Calculations on In4Te3 (R-3m) with optB86b-vdW yield a density of states within about 0.4 eV of the Fermi level of 0.436 states/eV per atom. Calculations on ferroelectric LiTaO3(11-20) (7.7 Å slab) with GGA-PBE yield an ionization potential of 7.12 eV. With rev-vdW-DF2, we obtain for a two-dimensional structure of GeBiSbTe4 (Cm, monoclinic) (2 monolayers) a mean distance to the nearest neighbour of 2.979 Å, a height between the outermost atoms of 25.25 Å and a mean spacing of the layers of 14.04 Å. With GGA-PBE, we obtain for ZrTiGe2Si2 (F222, orthorhombic) a density of states within about 0.4 eV of the Fermi level of 0.370 states/eV per atom. Calculations on a neutral vacancy on the Ca sublattice in Ca2NF (R-3m, rhombohedral) (28-atom supercell) with GGA-PBE yield a net spin moment of the cell of 2 μB and a largest spin moment on one atom of 0.450 μB. Calculations on WMoTe4 (Pmn21, orthorhombic) with PBE+D3(BJ) yield a lattice constant a of 3.477 Å, a lattice constant b of 6.293 Å, a lattice constant c of 13.31 Å, a density of 9.011 g/cm³, a mean distance to the nearest neighbour of 2.730 Å and a mean spacing of the layers of 6.656 Å. With GGA-PBE, we obtain for a N-for-O substitution (4-fold site) in orthorhombic perovskite BaPbO3 (8.33% N-doped) a lattice constant a of 6.167 Å, a lattice constant b of 8.702 Å, a lattice constant c of 6.248 Å, a mean distance from the doped site to its 2 nearest neighbours of 2.255 Å and a change in volume per atom of 1.324 %. With r2SCAN+D3(BJ), we obtain for NaCl-type NaH a calculated band gap of 4.41 eV. With PW91, we obtain for In substituting for Hg (site 2 of 3) in CdHg2Te3 (P2) (1 in 8) a calculated gap between filled and empty levels of 0.000 eV. With r²SCAN, we obtain for CsI3(001) (Pnma, orthorhombic) (10.5 Å slab) a mean distance to the nearest neighbour of 3.152 Å, a distance between the film's outermost nuclei of 10.03 Å and a shortest distance between two atoms of 2.825 Å. With r²SCAN, we obtain for Mg2AgZn(110) (Fm-3m, cubic) (9.4 Å slab) a work function of 4.05 eV. Calculations on Nb2CO (R-3m) with MACE-MPA-0 (machine-learned potential) yield a formation energy of -1.23 eV per atom. With r²SCAN, we obtain for a two-dimensional structure of Sn3SSe3Te2 a lattice constant a of 3.920 Å, a lattice constant b of 20.26 Å and a height between the outermost atoms of 3.382 Å. Calculations on a two-dimensional structure of Cd2SbPS6 (Cm, monoclinic) (2 monolayers) with PET-MAD-S 1.6+D3(BJ) (machine-learned potential) yield a cleavage energy of 0.31 J/m². Calculations on wurtzite AlP(11-20) (P63mc, hexagonal) (9.7 Å slab) with GGA-PBEsol yield a surface energy of 0.91 J/m². Calculations on cubic perovskite CsHgF3 (Pm-3m, cubic) with WC yield a bulk modulus of 58 GPa. With GGA-PBE, we obtain for a two-dimensional structure of Sn2PtSSe5 (Cm, monoclinic) (1 monolayer) (remark: doubtful) an ionization potential of 6.12 eV. Calculations on TiTaNbC3(11-20) (P3m1, trigonal) (6.2 Å slab) with DFT-LDA yield a mean distance to the nearest neighbour of 2.071 Å, a distance between the film's outermost nuclei of 4.691 Å and a shortest distance between two atoms of 2.014 Å. With PET-MAD-S 1.6 (machine-learned potential), we obtain for Ti4C2Te3Se (Amm2, orthorhombic) (remark: doubtful: it includes the strain energy of another functional's geometry) an energy of mixing from Ti2CTe2 and Ti2CSe2 in the I4/mmm structure of -3.994 meV/atom. Calculations on a Ga-for-Pt substitution in NiAs-type PtSb (P63/mmc, hexagonal) (1 of 16 replaced) with PET-OMAD-S (machine-learned potential) yield a substitution energy of 0.78 eV. With GGA-PBE, we obtain for rock-salt NbC (Fm-3m) a density of states within about 0.2 eV of the Fermi level of 0.373 states/eV per atom and a mean Fermi velocity of 7.997 10⁵ m/s. Calculations on MoGe (P213, cubic) with PET-OMAD-S (machine-learned potential) yield a formation energy of -0.21 eV per atom. With HSE, we obtain for Pb3Sn2SSe4(11-20) (R3m, rhombohedral) (6.4 Å slab) an ionization potential of 4.68 eV. Calculations on a Sn-for-Si substitution (10-fold site) in CoNiSi4 (R-3m, rhombohedral) (6.25% Sn-doped) with DFT-LDA yield a lattice constant a of 3.794 Å, a lattice constant c of 18.60 Å, a mean distance from the doped site to its 10 nearest neighbours of 2.598 Å and a change in volume per atom of 3.396 %. With SevenNet-l3i5 (machine-learned potential), we obtain for NbSiC2 (P3m1, trigonal) an elastic constant C44 of 39.69 GPa, a Poisson's ratio (Hill average) of 0.362, a longitudinal speed of sound in a polycrystal of 7.459 km/s, a transverse speed of sound in a polycrystal of 3.471 km/s and an elastic Debye temperature of 502.9 K. Calculations on Si3C2Ge (Imm2, orthorhombic) with MACE-MPA-0 (machine-learned potential) yield a volume of 13.3 Å³ per atom. With GGA-PBEsol, we obtain for HfO2 (Pca21, orthorhombic) a density of 10.57 g/cm³, a mean distance to the nearest neighbour of 2.059 Å, a lattice constant a of 5.229 Å, a lattice constant b of 5.017 Å, a lattice constant c of 5.042 Å and a mean distance from Hf to its 7 nearest neighbours of 2.142 Å. In the lab, HfO2 (phase not stated) shows a density of 10.2 g/cm³. With GGA-PBE, we obtain for NbVP2 (Imm2, orthorhombic) a formation energy of -0.92 eV per atom. Calculations on ScZrCu2(110) (P4/mmm, tetragonal) (4.5 Å slab) with GGA-PBEsol yield a mean distance to the nearest neighbour of 2.577 Å, a distance between the film's outermost nuclei of 2.547 Å and a shortest distance between two atoms of 2.567 Å. Calculations on MgZnTe2 (P-4m2) with RPBE yield a mean electron effective mass of 0.13 electron masses. Calculations on a neutral vacancy on the Ti sublattice in GeTiO4 (Cmmm, orthorhombic) (24-atom supercell) with GGA-PBEsol yield a mean outward shift of the defect site's first shell of neighbours of 0.114 Å and a largest shift of a host atom of 0.181 Å. With DFT-LDA, we obtain for a sheet of 1T-HfSe2 (P-3m1) (4 layers) an ionization potential of 5.53 eV.